First-principles data

When Ba2CaSiO (#12) is calculated with DFT (r2SCAN), the mean distance from Ca to its 2 nearest neighbours is 2.504 Å.
When Ba3SrCa2F6 (barium strontium calcium fluoride) (#12) is calculated with DFT (r2SCAN), the mean distance from Ca to its 2 nearest neighbours is 2.266 Å and the mean distance from Sr to its 2 nearest neighbours is 2.392 Å.